When the (001) surface of TiGeO4 (P21/c) (4.9 Å film) is calculated with PBEsol, the surface energy σ is 1.1 J m-2.